DFT results

- ordered LaSe0.5S0.5 (#59): r2SCAN+rVV10 product of resistivity and electron mean free path along the least favourable axis 17.6 ×10⁻¹⁶ Ω m²